compound	symmetry	case	method	result
cesium silver copper sulfide CsAgCu2S2	No. 12	-	r2SCAN	net magnetic moment 0.0 μB/atom
CsCl-type ScPt	-	(110) slab	r2SCAN+rVV10	work function 3.7 eV